crystal	symmetry	system	functional	density of states within about 0.4 eV of the Fermi energy [states/eV per atom]
Au₃Ag₂In₃	P6₃/mcm	Cd_Ag, substituted fraction x = 1/8	HSE06 hybrid DFT	0.248
AuSnSb	R3	Zn_Au (site 1 of 3), substituted fraction x = 1/12	r²SCAN+SOC	0.420